First-principles data

In8Ga3Sn4 (space group P-4m2); r2SCAN; mean Bader charge on indium atoms 0.10 e; mean Bader charge on gallium atoms -0.13 e; mean Bader charge on tin atoms -0.10 e
Cl6KScSr (space group P-31c); r²SCAN+rVV10; average Bader volume of K 21.6 Å^3; average Bader volume of Sr 19.1 Å^3; average Bader volume of Sc 9.6 Å^3; average Bader volume of Cl 35.7 Å^3
Ba2Pt3CuSb4 (space group P-4m2); r2SCAN; reflectivity for light of wavelength 450 nm 40 %; reflectivity for light of wavelength 550 nm 41 %; reflectivity for light of wavelength 633 nm 42 %; reflectivity for light of wavelength 650 nm 44 %
Dy7Co4InGe12 (space group P4/m); r2SCAN; Im ε_inter at ħω = 3 eV 17; Im ε_inter at ħω = 5 eV 11
C15H10F3NO2 (space group P2_1); r²SCAN+rVV10; electron effective mass m* 6.70 mₑ
Cr2O13Ti5 (space group P-1); r²SCAN+U; average Bader volume of Cr 7.7 Å^3; average Bader volume of Ti 6.8 Å^3; average Bader volume of O 12.1 Å^3
La2Rh3Sn5 (space group Cmc21); r2SCAN; Fermi-level DOS projected onto La 5d orbitals (per eV per La atom) 0.56; Fermi-level DOS projected onto La 4f orbitals (per eV per La atom) 0.091; Fermi-level DOS projected onto Rh 4d orbitals (per eV per Rh atom) 0.42; Fermi-level DOS projected onto Sn 5s orbitals (per eV per Sn atom) 0.057; Fermi-level DOS projected onto Sn 5p orbitals (per eV per Sn atom) 0.41
Ag3FeO8V2 (space group C2/c); r²SCAN+U; oxygen 2p occupation number per atom 4.9; barycentre of the filled part of the O 2p band referenced to the valence band edge E_v -3.37 eV
CrNO5Ta2 (space group Pc); r²SCAN+U shifted to the HSE06 gap; photon energy at which the direct absorption coefficient reaches 1 μm⁻¹ 3.73 eV; theoretical onset–gap separation (E_onset − E_gap) 0.33 eV; photon energy at which the direct absorption coefficient reaches 10 μm⁻¹ 3.93 eV; direct-transition absorption coefficient α(589 nm) 0.00 per μm; ideal solar conversion efficiency of a 0.5 micron thick PV cell without phonon-assisted absorption 0.7 %
AsBrZn2 (space group I-42d); r²SCAN+rVV10; mean Bader charge on zinc atoms 0.68 e; mean Bader charge on arsenic atoms -0.77 e; mean Bader charge on bromine atoms -0.60 e
NPdTi3 (space group I4/mcm); r2SCAN; Im ε_inter at ħω = 3 eV 15; Im ε_inter at ħω = 5 eV 9.5
Cu2HfSe2S (space group C2/m); r2SCAN; electron effective mass m* 0.86 mₑ
Al3Mg3Sc2 (space group P-6m2); r2SCAN; mean Bader charge on scandium atoms 1.18 e; mean Bader charge on magnesium atoms 1.28 e; mean Bader charge on aluminum atoms -1.77 e
LaSe3Y2 (space group P-3m1); r²SCAN+rVV10; Fermi-level DOS projected onto La 5d orbitals (per eV per La atom) 0.88; Fermi-level DOS projected onto La 4f orbitals (per eV per La atom) 0.24; Fermi-level DOS projected onto Y 4d orbitals (per eV per Y atom) 0.78; Fermi-level DOS projected onto Se 4p orbitals (per eV per Se atom) 0.074
CdZn4S5 (space group P3m1); r2SCAN; average Bader volume of Cd 19.4 Å^3; average Bader volume of Zn 13.3 Å^3; average Bader volume of S 26.8 Å^3
CaBe2Ge2-type Ge2LaPt2; r2SCAN; lanthanum 5d occupation number per atom 2.1; mean energy of the filled lanthanum 5d states measured from the Fermi level -2.85 eV; lanthanum 4f occupation number per atom 0.2; mean energy of the filled lanthanum 4f states measured from the Fermi level -2.23 eV; platinum 5d occupation number per atom 8.9; mean energy of the filled platinum 5d states measured from the Fermi level -3.89 eV
AsO9P3 (space group Cc); r2SCAN; modulus of rigidity 25.5 GPa; modulus of elasticity in tension 61.3 GPa; Poisson's ratio σ 0.20; crystallographic density D_x 3.12 g/cc; bulk modulus B 27.4 GPa; Ranganathan–Ostoja-Starzewski anisotropy index 2.0
Be8PtV3 (space group P3m1); r2SCAN; volume-specific absorption cross-section σ_abs/V of a small sphere in H₂O (400–700 nm) 11 μm²/μm³; volume-specific absorption cross-section σ_abs/V of a small sphere in H₂O (700–1350 nm) 3.9 μm²/μm³
Bi2MgO5 (space group Pbca); r2SCAN; magnesium electric field gradient (V_zz) -1.56 ×10²¹ V/m²; EFG asymmetry parameter η at the Mg site 0.80; size of the Mg NMR quadrupolar coupling C_Q 7.52 MHz; highest NQR transition frequency for Mg 2.06 MHz
Ga6In8Mg (space group R-3); r2SCAN; Im ε_inter at ħω = 0.5 eV 121; Im ε_inter at ħω = 0.75 eV 78; Im ε_inter at ħω = 1 eV 65; Im ε_inter at ħω = 1.25 eV 64; Im ε_inter at ħω = 1.5 eV 45; Im ε_inter at ħω = 2 eV 26
rock-salt EuTe (space group Fm-3m), 151Eu Mössbauer spectrum; r²SCAN+rVV10; Eu isomer shift relative to EuF3 -11.9 mm/s; Mössbauer quadrupole coupling of europium 0.00 mm/s
SnP3 (space group R-3m); r2SCAN; volume-specific absorption cross-section σ_abs/V of a small sphere in H₂O (400–700 nm) 9.5 μm²/μm³; volume-specific absorption cross-section σ_abs/V of a small sphere in H₂O (700–1350 nm) 7.1 μm²/μm³
AgAs2O6 (space group C2/c); r2SCAN; silver 4d occupation number per atom 9.4; barycentre of the filled part of the Ag 4d band referenced to the valence band edge E_v -2.59 eV; arsenic 4s occupation number per atom 0.5; barycentre of the filled part of the As 4s band referenced to the valence band edge E_v -9.72 eV; arsenic 4p occupation number per atom 1.2; barycentre of the filled part of the As 4p band referenced to the valence band edge E_v -5.78 eV
Cl2Cs2N2O6Pb (space group I4_1/amd); r2SCAN; electron effective mass for density of states calculations 9.5 mₑ; conduction band effective density of states N_c at 300 K 7.4e+20 cm^-3; energy separation to the next conduction band 0.00 eV; m_h* 0.41 mₑ; m*_DOS,h 1.3 mₑ; valence band effective density of states N_v at 300 K 3.5e+19 cm^-3